First-principles data

| compound | system | method | remark | ⁹¹Zr dipolar hyperfine term T (A∥ = a_iso + 2T) [MHz] |
|---|---|---|---|---|
| monoclinic zirconium(IV) oxide | Ti_Zr-Mg_Zr pair, charge -1, spin 1/2, about C1 symmetry, nucleus: Zr with 7 O at 2.03 to 2.26 Å, 2.21 Å from the atom with the most spin | DFT-HSE06 | this charge is never the stable one; the isotropic part lacks core polarization | 0.63 |